Calculated properties

We ran r²SCAN on WDyB4 [Pbam] and found that its E_form is -0.65 eV/atom. We ran r2SCAN+rVV10 on Mo3TlTe3 [P63/m] and found that its E_form is -0.34 eV/atom. We ran r2SCAN+rVV10 on RuLiCsCl6 [P312] and found that its E_form is -1.44 eV/atom. Experiment gives CdTe (β, F-43m) a formation enthalpy of -100 kJ/mol. We ran r2SCAN+rVV10 on CdTe [Pnma] and found that its E_form is -0.44 eV/atom.